Calculated properties

r²SCAN gives a (100)-oriented surface of orthorhombic Al4GaPAs4 (Imm2, No. 44) (8.0-Å-thick slab) an IP of 5.65 eV.

HSEsol gives a (110)-oriented surface of tetragonal MoWSi2 (P4mm, No. 99) (11.2-Å-thick slab) (remark: doubtful: it includes the strain energy of another functional's geometry) a surface energy γ of 2.68 J m⁻².

GGA-PBEsol predicts that orthorhombic SrRbCl3 (Pnma, No. 62) has a lowest zone-center optical phonon frequency (negative if imaginary) of 22.63 cm⁻¹.

rVV10 predicts that rhombohedral RhAg2I6 (R-3, No. 148) has a DOS within ~0.4 eV of E_F of 0.792 states/eV per atom and a highest Γ-point phonon frequency of the simulation cell of 184.5 cm⁻¹.